Measurements on Bi2MgO6 (P42/mnm) find a band gap of 1.8 eV (approximate, n-type conducting). Calculations on the (001) surface of Bi2MgO6 in P4_2/mnm, No. 136 (thickness t = 19.6 Å) with LDA (remark: doubtful: the gap is so narrow that the bands may be crossed or inverted) yield a computed band gap of 0.02 eV.
With PBEsol+DMFT, we obtain for a neutral O vacancy in β-MnO2 in P42/mnm (24-atom cell) a largest lasting moment of a d shell in the paramagnet of 3.668 μB and a largest instantaneous moment of a d shell of 3.794 μB.
When bulk LiYF4 (scheelite, I41/a) is measured, the band gap is 10.0 eV. With HISS, we obtain for the (001) surface of YLF (LiYF4) in I4_1/a, No. 88 (thickness t = 8.0 Å) a computed smallest direct gap of 10.07 eV.
With HSE12s, we obtain for a Fe dopant on a vanadium site in CsOS2V2 in P4/mmm, No. 123 (1 in every 8 substituted) a net spin moment of the cell of 0.993 μB and a largest spin moment on one atom of 3.521 μB.
With r²SCAN+rVV10, we obtain for the (010) surface of BiFeO6Pb2 in C2/m, No. 12 (thickness t = 11.3 Å) (remark: not the ground state) a net magnetic moment of 0.30 μB per atom.
Calculations on the (10-10) surface of As2Ba3BiNa3 in P-62m, No. 189 (thickness t = 7.1 Å) with HSE06 yield a computed band gap of 0.52 eV.
With optB88-vdW, we obtain for the (001) surface of NbNiSi2Zr in C2/m, No. 12 (thickness t = 8.2 Å) a work function of 3.30 eV.
Calculations on N substituting for O (site 2 of 3) in CsTaP2O8 in C2/m (1 in 24) with HSE06 yield a computed widest gap near the Fermi level of 2.676 eV, a computed gap between filled and empty levels of 2.676 eV, a net spin moment of the cell of 1 μB and a largest spin moment on one atom of 0.561 μB.
Calculations on a Sn dopant on a Sb site (site 6 of 6) in Sb6Se2Te7 in P1, No. 1 (1 in every 12 substituted) with HSE06+D3(BJ) yield a substitution energy of -0.26 eV.
With mBEEF, we obtain for a (001)-oriented slab of NiRuSi (thickness: approx. 10 Å, indexing: ordered cell) a density of states within about 0.2 eV of the Fermi level of 0.864 states/eV per atom.
With LDA, we obtain for C3NNb6 in R3, No. 146 a density of states within about 0.4 eV of the Fermi level of 0.449 states/eV per atom.
Calculations on the (010) surface of CuMnSe3Sr in P2_1/m, No. 11 (thickness t = 5.9 Å) with HISS yield a net magnetic moment of 0.67 μB per atom.